{"compound": "SiH3SiH2 adsorbed on the CH3-precovered, Si-terminated C54-TiSi2(111) surface (10.3 CH3/nm²)", "system": "1.36 nm² cell", "method": "rev-vdW-DF2", "remark": "the surface itself rearranges; the layer rearranges into a higher form than its reference, and a lower one may exist; an adsorbed state may be short-lived; the layer has a lower arrangement that the search missed; may include a further rebuilding of the surface", "d_min(Si_ads-Si_surf) [Å]": 2.29, "d_min(Si–Ti), adsorbate Si to surface Ti [Å]": 3.16, "d_min(H–Ti), adsorbate H to surface Ti [Å]": 2.05, "d_max(Si-H) within the adsorbate [Å]": 1.54, "Si–Si bond length in the adsorbate [Å]": 2.37}
{"compound": "SiICH3 adsorbed on Si-terminated ZrSi2(021) (axes c < a < b)", "method": "rev-vdW-DF2", "d_min(Si_ads-Si_surf) [Å]": 2.41, "d_min(Si–Zr), adsorbate Si to surface Zr [Å]": 3.29, "C-H bond length of the adsorbed species [Å]": 1.10, "C-Si bond length of the adsorbed species [Å]": 1.89, "Si-I bond length of the adsorbed species [Å]": 2.56}
{"compound": "SiH2CH3 adsorbed on Si-terminated Mo3Si(110) precovered with 8.9 Cl per nm²", "system": "1.35 nm² cell", "method": "rev-vdW-DF2", "remark": "the layer rearranges into a higher form than its reference, and a lower one may exist", "d_min(Si_ads-Si_surf) [Å]": 2.32, "d_min(Si–Mo), adsorbate Si to surface Mo [Å]": 2.90, "d_min(H–Mo), adsorbate H to surface Mo [Å]": 1.91, "d_max(C-H) within the adsorbate [Å]": 1.10, "C-Si bond length of the adsorbed species [Å]": 1.86, "d_max(Si-H) within the adsorbate [Å]": 1.60}
{"compound": "SiH2I adsorbed on Si-terminated PtSi(011) (axes b < a < c) precovered with 4.4 PF3 per nm²", "system": "1.58 nm² cell", "method": "rev-vdW-DF2", "remark": "the surface itself rearranges; the layer rearranges into a higher form than its reference, and a lower one may exist; an adsorbed state may be short-lived; the layer has a lower arrangement that the search missed; the search may have missed a lower arrangement of the layer", "d_min(Si_ads-Si_surf) [Å]": 2.35, "d_max(Si-H) within the adsorbate [Å]": 1.49, "Si-I bond length of the adsorbed species [Å]": 2.48}
{"compound": "SiHI2 adsorbed on CsCl-type RuSi(110), Ru/Si termination, Si precoverage 10.3 nm⁻²", "system": "0.97 nm² cell", "method": "rev-vdW-DF2", "d_min(Si_ads-Si_surf) [Å]": 2.35, "I-Si bond length of the adsorbed species [Å]": 2.48, "Si-H bond length of the adsorbed species [Å]": 1.49}